Q: What does DFT (r2SCAN) give for a Ni-for-Al substitution in Mo$_{3}$Al [Pm$\bar{3}$n, no. 223] (remark: not checked against measurements)?
A: The solution energy (against bulk Ni and bulk Al) is 1.31 eV.

Task: estimate the r2SCAN+rVV10 on r2SCAN geometries result for an added Co atom in a-MgAl$_{2}$O$_{4}$ (q = 0, average of the lowest-energy sites of the cells) (remark: not checked against measurements; a learned potential made the glass).
Answer: solution energy (against bulk Co) 3.01 eV and solution energy (against a free Co atom) -1.89 eV